Calculated properties

compound, case, theory, remark, overall reaction energy per atom removed [eV]
non-crystalline HfO2 with 6.7 F atoms per square nanometre, "reaction Hf* + 4 F* + 2 HCOOH(g) → Hf vacancy + HfF2(HCOO)2(g) + 2 HF(g) at a top Hf atom (originally bonded to 5 F and 1 O), cell area 1.19 nm²", ωB97M-V//r²SCAN+rVV10, "r2SCAN+rVV10 missed its lab check on which materials etch; one patch of a glass that a learned potential made; the surface is metastable, as it has a lower form", 4.71